Calculated properties

ZrAuGe2 (P4/nmm), on the lattice of ZrCuGe2 by HSE06 (remark: without LO-TO splitting) -> top optical phonon 260 cm⁻¹
monoclinic BiSbTe₃ (No. 10), under 1.5 GPa by HSE06+D3(BJ) -> theoretical smallest direct gap 0.289 eV